Simulation summary

wurtzite GaN (P63mc), Mg on Ga's site next to interstitial F, charge 0, Cs symmetry, local vibrational mode: the 2nd highest of 6, mostly of atoms other than the defect's F and Mg; DFT-r2SCAN (remark: may lie within the host's longitudinal optical band); ω_harm: 766 cm⁻¹
wurtzite aluminium nitride (P63mc), O_N–Zr_Al complex, charge -1, spin 1/2, about Cs symmetry, nucleus: O with 3 Al at 1.78 to 1.96 Å and 1 Zr at 2.11 Å, part of the defect, 2.11 Å from the atom with the most spin; DFT-HSE06 (remark: the sign means little, as η is near 1); nuclear quadrupole coupling constant of ¹⁷O: -2.56 MHz; quadrupolar asymmetry parameter ηQ: 1
amorphous In-Zn-O with In:Zn = 5:1, In atom (bonded to 5 O; 3.30 Å from the defect) at an O vacancy (charge +2; the missing O was bonded to 2 In and 1 Zn; nearest metals Zn at 2.3 Å, In at 2.5 Å, In at 2.9 Å, Zn at 3.2 Å and In at 3.2 Å); LAK on r2SCAN geometries (remark: such values missed their lab check, which had only other elements; a learned potential made the glass); ¹¹⁵In NQCC (C_Q): 124 MHz
a parallel bilayer of MgBr2 on SnSe2 with its upper layer shifted 7/12 of the cell's long diagonal from AbC CaB stacking, sites lettered from the bottom, anions in capitals, strained to a common lattice, AbC AbC is at 1/3; r2SCAN+rVV10 (remark: not checked against measurements); energy difference ΔE from the AbC AbC configuration: 9.03 meV per unit cell; vdW gap d_vdW (atomic plane to atomic plane): 3.359 Å; electrostatic potential of the top vacuum region relative to the bottom one: 98.4 mV
ZB ZnS containing 8.33% magnesium (cation basis), zero pressure, one Zn44Mg4S48 SQS; r2SCAN+rVV10 (remark: not checked against measurements); cell length a: 5.392 Å
otherwise H-covered Si(001)-2×1, with its top layer of Ge, reaction B(C2H5)2* → BH(C2H5)* + C2H4(g) (β-hydride elimination; the group's β H atom goes to the B atom that bore the alkyl) at the two atoms of one dimer (Ge-B(C2H5)2 and Ge-H), 2.36 nm² supercell; HSE06-D3(BJ)//r2SCAN+rVV10 with a ωB97M-V cluster correction (remark: not checked against measurements); E(separated products) − E(initial state): 1.66 eV
intermetallic Lu2Au2In (P4/mbm); RPBE (remark: not checked against measurements; the lattice has imaginary phonons at 295 K in one or more functionals); spin-summed Fermi surface area: 19.4 Å⁻²; mean Fermi velocity vF: 5.78 ×10⁵ m/s; DOS at EF: 0.581 states/(eV atom)
amorphous InGaZnO4 of low density (5.53 g/cm³), O atom (bonded to 1 Ga and 2 Zn; 3.21 Å from the defect) (the higher in shift of 2 such) at two interstitial H from a split H2 (charge 0; as one H on metal and a hydroxyl; the metals nearest to either H are Zn at 1.7 Å, Zn at 1.7 Å, Zn at 2.3 Å, Ga at 2.4 Å and Ga at 2.6 Å); DFT-r2SCAN (remark: not checked against measurements; a learned potential made the glass; with the core hole its sign may differ); O 1s binding energy shift in the initial-state approximation, relative to the O mean in the pristine film: 0.00 eV; initial-state O 1s core-level binding energy shift relative to the same atom in the defect-free structure: 0.32 eV
F_O-doped MgZnO2 (Pmc21) at 6.25% site fraction, 2.6×10²¹ F/cm³, ordered alloy, periodic array of neutral dopants, site beside 2 Mg and 2 Zn, at the undoped r2SCAN lattice, site symmetry m, no spin-orbit coupling; DFT-r2SCAN (remark: not checked against measurements; another form is close in energy, and other methods may prefer it); zone-folding-corrected Fermi velocity ratio vF(doped)/vF(undoped band): 0.99; Bloch character of the unfolded band at the Fermi energy: 95 %; F-projected weight of the band at EF: 2.6 %; percentage contribution of the replaced atom to the undoped band at the Fermi level: 3.6 %
WN (tungsten mononitride) (Pm-3m), He_i, lowest-energy site, He coordinated by 6 N; DFT-r2SCAN; nearest He–N separation: 2.10 Å; distance from He to the nearest ideal N lattice site: 2.05 Å
gaseous SiMe3(StBu), name: (tert-butanethiolato)trimethylsilane; CCSD(T)//ωB97X-D3(BJ) (remark: not checked against measurements); IE_v: 8.52 eV; adiabatic ionization energy: 8.22 eV
Li/P co-doped zinc-blende GaN (12.5% Li and 12.5% P, as fractions of cation sites), zero pressure, one Ga36Li6P6N48 SQS; DFT-r2SCAN (remark: the same calculation in HSE06 missed its lab check); theoretical energy gap (counting any defect levels): 1.3 eV
substitutional Al on the W sublattice at the (211) twin boundary in C11b WSi2, solute swapped for a W atom 1.6 Å from the plane of the boundary, one per 0.85 nm² of boundary area; DFT-r2SCAN (remark: not checked against measurements); energy change on moving the solute from a substitutional site in bulk WSi2 to the segregation site: -1.30 eV
gaseous Sc(NH2)(OEt)2, name: amidodiethoxoscandium; binary-encounter-Bethe (BEB) theory on G0W0 levels//ωB97X-D3(BJ) (remark: not checked against measurements); maximum of the total ionization cross section σ_ion(E) for electron collisions: 22.6 Å²; incident electron energy at maximum ionization cross section: 78 eV
NH2NH adsorbed on Mo(321) precovered with 7.2 Cl per nm², 1.11 nm² cell; rev-vdW-DF2 (remark: this method missed its lab check on clean surfaces); E_f (vs. NH3(g), H2(g)): 0.16 eV; weakening of adsorption relative to the clean surface (positive if weaker): 0.50 eV
clean (110) surface of tantalum, surface Ta atom (bonded to 9 Ta, and to N of the adsorbate; 0.1 Å above the adsorbate-free surface's top heavy atom; one of 2 alike) beside adsorbed atomic N, surface coverage 0.81 nm⁻²; RPBE ΔSCF on r2SCAN+rVV10 geometries; Ta 4f7/2 core-level binding energy (CLBE, Fermi-level reference, aligned to one measured peak): 22.02 eV; XPS chemical shift of Ta 4f7/2 from the substrate component: 0.46 eV
AlCl3 adsorbed on Al/Ni-terminated NiAl(110) precovered with 1.2 iPr-amd per nm², 1.64 nm² cell, iPr-amd: N,N'-diisopropylacetamidinate; rev-vdW-DF2 (remark: this method missed its lab check on clean surfaces); chemisorption or physisorption energy (negative if bound): -1.60 eV
4H-carborundum (P63mc), silicon-site vanadium next to interstitial fluorine, 4H polytype, charge -2, spin 1, on the hexagonal site of Si, about Cs symmetry, nucleus: C with 3 Si at 1.83 to 1.84 Å and 1 V at 2.03 Å, 2.03 Å from the atom with the most spin; r2SCAN on HSE06 geometries (remark: in a test radical the isotropic part was over 25% off the all-electron value); carbon-13 contact hyperfine coupling: -9.77 MHz; axial component b of the carbon-13 hyperfine tensor (A∥ = a + 2b): 0.96 MHz
reaction CH3OH* → CH3* + OH* on Ir(111) precovered with 2.5 Me-amd per nm², 1.61 nm² cell, Me-amd: N,N'-dimethylacetamidinate; RPBE//rev-vdW-DF2 (remark: a lower path, on which other bonds change too, may exist); activation energy from the adsorbed reactant: 2.48 eV; reverse activation energy relative to the separately adsorbed products: 2.10 eV; TS energy vs. gas-phase reactant: 2.29 eV
clean rutile TiO2(110), ordered monolayer of the carboxylic acid C7HF5O2 (R-COOH → RCOO* + H*, R = pentafluorophenyl, H* on a surface anion), grafting density 2.09 molecules/nm², 2 per simulation cell; optB88-vdW on rev-vdW-DF2 geometries (remark: this kind of calculation missed its lab check; sensitive to the slab's thickness; such changes were mostly too negative); ΔΦ (vacuum level shift, no band bending): -0.55 eV
amorphous multicomponent oxide with In, Ga and Zn cations in a mole ratio of 1:3:6, O atom (bonded to 1 Ga and 2 Zn at 1.80 to 1.95 Å), melt-quench model no. 6, without defects; HSE06 on r2SCAN geometries (remark: such values missed their lab check; a learned potential made the glass); ¹⁷O QCC (C_Q): -3.10 MHz
A-lanthanum sesquioxide, Zr_La–H_i complex, charge 0, on the O site with 4 La at 2.37 to 2.45 Å, atom: O with 4 La at 2.31 to 2.58 Å and 3 O at 2.85 to 2.88 Å, part of the defect; DFT-r2SCAN; ground-state Bader charge of O: -1.36 e
clean (111) surface of Pt, reaction F* + SiMe3* → SiMe3F (ligand's removal by a reducing agent's fragment; following SiMe3F → SiMe3* + F*; the grafted Si is bonded to one Pt of the surface), 1.07 nm² surface cell; transition-state theory on RPBE//r2SCAN+rVV10 (remark: not checked against measurements; its electronic state is in doubt); log k (base 10, s⁻¹), 100 °C: 7.0; log k (base 10, s⁻¹), 200 °C: 8.3; log k (base 10, s⁻¹), 300 °C: 9.2; log k (base 10, s⁻¹), 400 °C: 9.8
MoSSe bilayer on the AbA BcB-to-AbA CaC sliding path, upper layer S-Mo-Se and lower layer Se-Mo-S (bottom to top), biaxial strain of -4%, stacking sequence read from the bottom up, capital letters denote anions; HSE06-D3(BJ) on r2SCAN+rVV10 geometries (remark: not checked against measurements); change in the electrostatic potential jump, upper minus lower vacuum: 99.4 mV; switchable out-of-plane polarization P_2D (half the absolute change in dipole per area): 0.440 pC/m